At the AM05 level, Ta2CuPdAl2 (space group C2/m) shows a formation energy of -0.38 eV per atom. At the PET-OMAD-S (machine-learned potential) level, LiCsSe (space group P-6m2) shows a formation energy of -1.15 eV per atom. At the PBEsol level, GaGeSi6 (space group R3) shows a formation energy of 0.14 eV per atom. According to MACE-MPA-0 (machine-learned potential), BiBaO3 (space group R3) has a formation energy of -1.90 eV per atom. At the BEEF-vdW level, MgAu2SiSe4 (space group I-42m) shows a formation energy of -0.36 eV per atom. At the MACE-MPA-0 (machine-learned potential) level, ScLi2RbSb2 (space group P-3m1) shows a formation energy of -0.68 eV per atom. At the rMS-RPBEl level, Al2LaB2 (space group P-3m1) shows a formation energy of -0.15 eV per atom. According to HSE06, AgPt3Ca2 (space group R-3m) has a formation energy of -0.81 eV per atom. At the LDA level, GeSi5C6 (space group C222) shows a formation energy of -0.17 eV per atom. According to r2SCAN, Zr3Sb (space group Pmmn) has a formation energy of -0.43 eV per atom. At the HSE06 level, YMgB4 (space group P6/mmm) (1 + 1 superlattice) shows a formation energy of -0.33 eV per atom. According to HSE06, ZnSnS2 (space group R3m) (remark: doubtful: it includes the strain energy of another functional's geometry) has a formation energy of -0.50 eV per atom. According to PBEsol, CaTiF6 (space group Fm-3m) has a formation energy of -3.66 eV per atom. According to LDA, Pd2LaSrAs2 (space group P-3m1) (remark: doubtful: it includes the strain energy of another functional's geometry) has a formation energy of -1.12 eV per atom. At the LDA level, Ir5Nb3 (space group Amm2) (remark: doubtful: it includes the strain energy of another functional's geometry) shows a formation energy of -0.54 eV per atom. At the LDA level, MgSnF6 (space group Fm-3m) shows a formation energy of -3.11 eV per atom. At the r2SCAN level, Ga3InP2Sb2 (space group P-4m2) shows a formation energy of -0.27 eV per atom. According to PBEsol, Hg4S2SeTe (space group P3m1) has a formation energy of -0.16 eV per atom. According to PBEsol, Cd2SiO4 (space group Pbam) has a formation energy of -1.74 eV per atom. At the vdW-DF-cx level, Sn2BiSbS5 (space group R3m) shows a formation energy of -0.45 eV per atom. At the r2SCAN level, Ni2MoMgC (space group P4/mmm) shows a formation energy of 0.05 eV per atom. At the optB88-vdW level, CoZrMg (space group Cmcm) shows a formation energy of -0.25 eV per atom. According to LDA, Zn3AuPt2 (space group P4/mmm) has a formation energy of -0.45 eV per atom. At the PET-MAD-S 1.6 (machine-learned potential) level, Ti2NbHfC4 (space group Cmmm) shows a formation energy of -0.99 eV per atom. According to HSE06, SbGa3NAs3 (space group Pm) has a formation energy of -0.05 eV per atom. At the LDA level, Sc2Pd3In2 (space group R-3m) (remark: doubtful: it includes the strain energy of another functional's geometry) shows a formation energy of -0.76 eV per atom. According to SevenNet-l3i5 (machine-learned potential), YTa2Si2C (space group P4/mmm) has a formation energy of -0.58 eV per atom. At the PBEsol level, Ni2Lu2GeSi (space group P-6m2) shows a formation energy of -0.80 eV per atom. According to r2SCAN, GaIn5As2Sb4 (space group P3m1) has a formation energy of -0.24 eV per atom. According to PET-OMat-S (machine-learned potential), Mo6Ta2W (space group P-31m) has a formation energy of -0.08 eV per atom. At the OFR2 level, NbRh2Al (space group P4/mmm) shows a formation energy of -0.77 eV per atom. According to optB86b-vdW, CGe2Si2 (space group R3m) (remark: doubtful: it includes the strain energy of another functional's geometry) has a formation energy of 0.42 eV per atom.